Simulation summary

Cs<sub>3</sub>TiS<sub>3</sub> (space group No. 14) was studied in r2SCAN+rVV10, where its mean Bader charge on cesium atoms equals 0.78 e, its mean Bader charge on titanium atoms equals 1.60 e and its mean Bader charge on sulfur atoms equals -1.32 e.
Within r²SCAN, Mn<sub>4</sub>FeCo<sub>10</sub>Ge<sub>5</sub> (space group No. 166) is found to have a mean Bader charge on manganese atoms of 0.60 e, a mean Bader charge on iron atoms of 0.43 e, a mean Bader charge on cobalt atoms of -0.24 e and a mean Bader charge on germanium atoms of -0.08 e.
Within r²SCAN, La<sub>2</sub>Pd<sub>5</sub>Pt (space group No. 55) is found to have a mean Bader charge on lanthanum atoms of 1.50 e, a mean Bader charge on palladium atoms of -0.44 e and a mean Bader charge on platinum atoms of -0.80 e.
Within r²SCAN, NiAuSe2 (space group R-3m) is found to have a mean Bader charge on nickel atoms of 0.59 e, a mean Bader charge on gold atoms of 0.03 e and a mean Bader charge on selenium atoms of -0.31 e.
Within r²SCAN, HfPd<sub>2</sub>Si<sub>2</sub> (space group No. 139) is found to have a mean Bader charge on hafnium atoms of 1.75 e, a mean Bader charge on palladium atoms of -0.82 e and a mean Bader charge on silicon atoms of -0.05 e.
Within r2SCAN+rVV10, Cs4HClF2 (space group P2/m) is found to have a mean Bader charge on cesium atoms of 0.85 e, a mean Bader charge on hydrogen atoms of -0.77 e, a mean Bader charge on chlorine atoms of -0.84 e and a mean Bader charge on fluorine atoms of -0.89 e.
Within r²SCAN, Ca<sub>2</sub>RhIr<sub>2</sub> (space group No. 71) is found to have a mean Bader charge on calcium atoms of 1.38 e, a mean Bader charge on rhodium atoms of -0.68 e and a mean Bader charge on iridium atoms of -1.04 e.
Within r²SCAN, La<sub>2</sub>NiIn (space group No. 123) is found to have a mean Bader charge on lanthanum atoms of 1.16 e, a mean Bader charge on nickel atoms of -1.30 e and a mean Bader charge on indium atoms of -1.01 e.
YMnB (space group P4/nmm) was studied in r2SCAN+rVV10, where its mean Bader charge on yttrium atoms equals 1.26 e, its mean Bader charge on manganese atoms equals 0.32 e and its mean Bader charge on boron atoms equals -1.58 e.
Within r²SCAN, Ca<sub>3</sub>GaP<sub>3</sub> (space group No. 62) is found to have a mean Bader charge on calcium atoms of 1.43 e, a mean Bader charge on gallium atoms of 0.70 e and a mean Bader charge on phosphorus atoms of -1.67 e.
MnGeO (space group No. 31) was studied in r²SCAN, where its mean Bader charge on manganese atoms equals 1.18 e, its mean Bader charge on germanium atoms equals 0.13 e and its mean Bader charge on oxygen atoms equals -1.31 e.
Within r²SCAN, La<sub>3</sub>Co<sub>2</sub>Si<sub>3</sub> (space group No. 11) is found to have a mean Bader charge on lanthanum atoms of 1.29 e, a mean Bader charge on cobalt atoms of -0.71 e and a mean Bader charge on silicon atoms of -0.81 e.
Within r²SCAN, RbAu(N<sub>3</sub>)<sub>4</sub> (space group No. 15) is found to have a mean Bader charge on rubidium atoms of 0.91 e, a mean Bader charge on gold atoms of 0.99 e and a mean Bader charge on nitrogen atoms of -0.16 e.
stannous selenide (space group No. 107) was studied in r2SCAN+rVV10, where its mean Bader charge on tin atoms equals 0.91 e and its mean Bader charge on selenium atoms equals -0.91 e.
cubic Laves phase LuAl<sub>2</sub> was studied in r²SCAN, where its mean Bader charge on lutetium atoms equals 1.30 e and its mean Bader charge on aluminum atoms equals -0.65 e.
MnTi4Te8 (space group C2/m) was studied in r2SCAN+rVV10, where its mean Bader charge on manganese atoms equals 0.93 e, its mean Bader charge on titanium atoms equals 1.46 e and its mean Bader charge on tellurium atoms equals -0.85 e.
NiAs-type CuSn was studied in r²SCAN, where its mean Bader charge on copper atoms equals -0.28 e and its mean Bader charge on tin atoms equals 0.28 e.
WMnIr<sub>2</sub> (space group No. 123) was studied in r²SCAN, where its mean Bader charge on tungsten atoms equals 1.00 e, its mean Bader charge on manganese atoms equals 0.70 e and its mean Bader charge on iridium atoms equals -0.85 e.
CaGe<sub>4</sub>O<sub>9</sub> (space group No. 5) was studied in r²SCAN, where its mean Bader charge on calcium atoms equals 1.70 e, its mean Bader charge on germanium atoms equals 2.53 e and its mean Bader charge on oxygen atoms equals -1.31 e.
Rb<sub>2</sub>SiSe<sub>4</sub> (space group No. 12) was studied in r2SCAN+rVV10, where its mean Bader charge on rubidium atoms equals 0.82 e, its mean Bader charge on silicon atoms equals 2.26 e and its mean Bader charge on selenium atoms equals -0.98 e.
Within r²SCAN, ScNi<sub>4</sub>Zn (space group No. 216) is found to have a mean Bader charge on scandium atoms of 1.58 e, a mean Bader charge on nickel atoms of -0.43 e and a mean Bader charge on zinc atoms of 0.15 e.
Within r²SCAN, Fe2Pd8Te (space group C2/m) is found to have a mean Bader charge on iron atoms of 0.83 e, a mean Bader charge on palladium atoms of -0.24 e and a mean Bader charge on tellurium atoms of 0.30 e.
Within r2SCAN+rVV10, Ag<sub>2</sub>Pb<sub>3</sub>Br<sub>8</sub> (space group No. 12) is found to have a mean Bader charge on silver atoms of 0.48 e, a mean Bader charge on lead atoms of 1.20 e and a mean Bader charge on bromine atoms of -0.57 e.
Sb(SO<sub>4</sub>)(OH)·H<sub>2</sub>O (space group No. 14) was studied in r2SCAN+rVV10, where its mean Bader charge on antimony atoms equals 2.15 e, its mean Bader charge on hydrogen atoms equals 0.65 e, its mean Bader charge on sulfur atoms equals 4.05 e and its mean Bader charge on oxygen atoms equals -1.36 e.